Simulation summary

VN [P-6m2], dissolved Fe, rich limits set by the pure elements or spontaneous vacancies, ignoring other compounds by DFT-r2SCAN (remark: this method missed its lab check) => equilibrium activation energy for diffusion by the V vacancy mechanism, relative to its most stable site (V-rich limit) 6.80 eV, equilibrium activation energy for diffusion by the V vacancy mechanism, relative to its most stable site (N-rich limit) 4.09 eV
TiSi [Pnma], vacancies created by randomly removing Si atoms, 6.2 per 100 lattice sites, i.e. 12% of the Si sublattice, ferromagnetic initialization by LDA on PBEsol geometries (remark: relaxed without spin) => mean absolute local magnetic moment 0.00 Bohr magnetons, maximum absolute atomic magnetic moment 0.00 Bohr magnetons
reaction Hf(CH3O)(MeCp)2(CH2)* → Hf(CH3O)(MeCp)2* + CH2* on Hf/N-terminated HfN(100) by RPBE//rev-vdW-DF2 (remark: only an estimate, as no saddle converged) => intrinsic activation energy of the surface step, from the adsorbed reactant 1.33 eV
m-ZrO2, F substituting for O paired with Sr substituting for Zr, charge 0, spin 1/2, on the O site with 3 Zr at a mean 2.09 Å, about C1 symmetry, nucleus: Zr with 7 O at 1.99 to 2.37 Å, 2.12 Å from the atom with the most spin by PBEsol on HSE06 geometries (remark: this charge is never the stable one) => ⁹¹Zr nuclear quadrupole coupling constant (NQCC) -44.1 MHz, site spin magnetisation (Voronoi-cell integration) -0.010 electrons
amorphous SrTiO3, reaction Sr-O + NH3 → Sr-NH2 + H-O of one molecule with one Sr-O bond, at one 2.61 Å bond picked for a low product, with the attacked Sr bonded to 8 O, and the leaving O to 1 Ti and 3 Sr at angles of 87°, 104° and 159° to the bond by r2SCAN+rVV10 (remark: not checked against measurements; a learned potential made the glass; other bonds change too; the search is unsure in glasses with a metal) => energy of the unreacted molecule adjacent to the bond vs. the isolated molecule and guest-free glass 0.17 eV
alpha-Al2O3 [R-3c], Mg substituting for Al paired with Cu in an interstitial position, charge +1, spin 1/2, about C1 symmetry, nucleus: O with 3 Al at 1.86 to 2.04 Å, 1 Cu at 1.95 Å and 1 Mg at 2.08 Å, 1.95 Å from the atom with the most spin by r2SCAN on HSE06 geometries => ¹⁷O nuclear quadrupole coupling e²Qq/h -2.00 MHz, site spin magnetisation (Voronoi-cell integration) 0.084 electrons
amorphous Ga2O3 (a-Ga2O3), Ga atom (bonded to 4 O at 1.81 to 1.95 Å), quenched, defect-free, sample ID 5 by LAK on r2SCAN geometries (remark: such values missed their lab check; a learned potential made the glass) => ⁷¹Ga quadrupole coupling C_Q (eQV_zz/h) -23.6 MHz
atomic hydrogen adsorbed on the Ru(10-15) surface at a cyclopentadienyl precoverage of 1.8 nm⁻², A = 1.69 nm² by optB88-vdW//rev-vdW-DF2 (remark: the same calculation in rev-vdW-DF2 missed its lab check on clean surfaces) => reaction energy of formation from gaseous H2 -0.58 eV
C [Fd-3m], substitutional Fe atom, minimum-energy configuration at every charge state by DFT-HSE06 => lowest eigenvalue of the elastic dipole tensor in charge state -1, with the Fermi level at the VBM (positive for lattice expansion) 21.4 eV, second-largest principal value of the elastic dipole tensor Pij at q = -1 with the Fermi level at the valence band edge (positive sign for expansion) 21.4 eV, P1 in the -1 charge state for EF = Ev (elastic dipole principal values ordered P1 ≥ P2 ≥ P3, positive for dilatation of the crystal) 32.8 eV
Si on the Hf sublattice at the 180° domain boundary on (010) in polar orthorhombic Hf0.5Zr0.5O2 (Pca2_1, No. 29), polar layers in register with the tetragonal pattern kept, cation planes alternating along c, -2% biaxial strain normal to the polar axis, 0 charge state, defect at non-polar parent-cell coordinates (0, 0, 0), one defect per 53 Å² wall area by r2SCAN+rVV10 (remark: not checked against measurements) => magnitude of ΔE between the domains on either side of the wall 0.004 eV
reaction AlCpI2* → AlCpI* + I* on Al/Cu-terminated θ-CuAl2(101) by harmonic transition-state theory on RPBE//rev-vdW-DF2 (remark: a lower minimum than the products' lies just after the saddle) => log₁₀(k_−1/s⁻¹), reverse step, per site with θ = 1 for each reacting adsorbate, T = 300 °C 12.7
an O vacancy with added NH near the interface of monoclinic HfO2(001) on amorphous SiO2, 0.7 Å into the monoclinic HfO2 from interface 1 by TASK (remark: one site in one model; the passivant doesn't stay bonded at the defect; the defect moves or rebonds away from this site; includes a wider rearrangement of the stack; the same calculation in HSE06 missed its lab check) => E(+5/+4) − Ev, m-HfO2 0.18 eV
4H-SiC(11-20) with 7.5 Br per nm² adsorbed onto the initially bare surface, cell area 1.07 nm² by r2SCAN+rVV10 (remark: this method missed its lab check on level shifts) => highest occupied state of the slab's upper half relative to the vacuum level -6.38 eV, lowest unoccupied eigenvalue of the upper half of the slab, aligned to the vacuum level -4.92 eV
c-Si, substitutional N atom paired with Ni in an interstitial position, spin-polarized, total moment 0 μB at charge state +1 and 1 μB at charge state 0, not the lowest-energy structure but a metastable one at charge state 0 by DFT-r2SCAN (remark: such values missed their lab check) => emission linewidth at 0 K for electron capture by the +1 charge state 0.10 eV
reaction Mo(CH2CHCH2)Cp(CO)2* → Mo(CH2CHCH2)Cp(CO)* + CO* on Mo(110) precovered with 11.4 O per nm², A = 1.75 nm² by optB88-vdW//rev-vdW-DF2 (remark: the same calculation in rev-vdW-DF2 missed its lab check on clean surfaces' barriers; the layer has a lower arrangement that the search missed; the layer rearranges into a higher form than its reference, and a lower one may exist; only an estimate, as no saddle converged) => TS energy vs. gas-phase reactant -0.14 eV, TS energy shift, covered minus clean surface, gas-referenced 4.36 eV
aqueous CH3C(O)OOH oxidation of Si-C in Si(OSiH3)(OH)2-CH3, a cluster model for low-k organosilicate glass, stepwise oxidation mechanism, 3 additional explicit waters, etchant concentration 1 mol/L by ωB97M-V/SMD//B3LYP-D4 (remark: this method missed its lab check; probably too high, as this functional overestimates saddles with a long O-O bond) => Gibbs energy of the second transition state relative to the separated reactants (C-O forms, Si-C breaks, O-O breaks and 3 H transfers, 25 °C) 161.4 kJ/mol